First-principles data

Hf7S12 (space group P-1) was studied in r²SCAN, where its elastic tensor component C<sub>11</sub> equals 153 GPa, its elastic tensor component C<sub>12</sub> equals 37.5 GPa, its elastic tensor component C<sub>13</sub> equals 29.7 GPa, its elastic tensor component C<sub>22</sub> equals 153 GPa, its elastic tensor component C<sub>23</sub> equals 33.3 GPa and its elastic tensor component C<sub>33</sub> equals 80.9 GPa.